Simulation summary

At the HSE06 level, an oxygen vacancy close to the interface between SiO2 and the polar faces of 4H-SiC (model 3) (3.2 Å into the amorphous SiO2 from interface 1, the Si face, (0001), of 4H-SiC against SiO2, at a site bonded to 2 Si) (remark: one site in one model; this method missed its lab check) shows a transition level above valence band of 4H-SiC (+2/0) of 0.00 eV, a transition level below conduction band of 4H-SiC (+2/0) of 3.14 eV, a transition level above valence band of amorphous SiO2 (+2/0) of 2.61 eV and a transition level below conduction band of amorphous SiO2 (+2/0) of 4.86 eV.